Calculated properties

amorphous Ga-Zn mixed oxide with a molar Ga-to-Zn ratio of 1:2, Zn atom (neighbours O at 1.90, 1.93, 2.05 and 2.24 Å; nearest metal Ga at 3.17 Å; 2.8 Å from the defect) at interstitial H (charge 0; as H on metal; nearest metals Zn at 1.9 Å, Zn at 1.9 Å, Zn at 2.8 Å, Ga at 2.9 Å and Ga at 3.4 Å) | LAK on r²SCAN geometries (remark: a learned potential made the glass; the structure isn't a minimum in HSE06; the isotropic part lacks core polarization; this form is never the stable one in HSE06) | ⁶⁷Zn isotropic hf coupling: -5.1 MHz | ⁶⁷Zn HFC tensor principal value of least magnitude: -4.9 MHz | intermediate-magnitude principal component of the zinc-67 hyperfine interaction: -5.0 MHz | largest-magnitude ⁶⁷Zn A-tensor principal component: -5.2 MHz
amorphous InGaZnO_x (In/Ga/Zn molar ratio 1/3/6), Zn atom (neighbours O at 2.03, 2.04, 2.04 and 2.27 Å; nearest metal Zn at 2.89 Å; 2.03 Å from the defect) at an O vacancy (charge +1; the missing O was bonded to 1 Ga and 3 Zn; nearest metals Zn at 1.7 Å, Zn at 2.0 Å, Zn at 2.6 Å, Ga at 2.7 Å and Ga at 3.4 Å) | LAK on r²SCAN geometries (remark: not checked against measurements; a learned potential made the glass; the isotropic part lacks core polarization; this form is never the stable one in HSE06) | ⁶⁷Zn isotropic hf coupling: 110 MHz | ⁶⁷Zn HFC tensor principal value of least magnitude: 103 MHz | intermediate-magnitude principal component of the zinc-67 hyperfine interaction: 106 MHz | largest-magnitude ⁶⁷Zn A-tensor principal component: 120 MHz